First-principles data

Within r²SCAN, Sc2SiAs in Cmcm is found to have a mean Bader effective charge QB of Sc of 1.57 e, a mean Bader effective charge QB of Si of -1.38 e and a mean Bader effective charge QB of As of -1.77 e.
monoclinic MnTiSe3 in P2_1/m was studied in r2SCAN+rVV10, where its mean Bader effective charge QB of Mn equals 1.17 e, its mean Bader effective charge QB of Ti equals 1.70 e and its mean Bader effective charge QB of Se equals -0.95 e.